{"formula": "a-Si–Al–La–O–N (28.2 at.% Si, 8.1 at.% Al, 2.3 at.% La, 39.9 at.% O and 21.5 at.% N)", "xc": "DFT-r2SCAN", "remark": "a learned potential made the glass", "computed band gap Eg including band-tail states [eV]": 3.099}
{"formula": "a-Al–Si–O–N (18.9 at.% Al, 18.9 at.% Si, 54.8 at.% O and 7.5 at.% N)", "xc": "DFT-HSE06", "remark": "a learned potential made the glass", "computed band gap Eg including band-tail states [eV]": 4.916}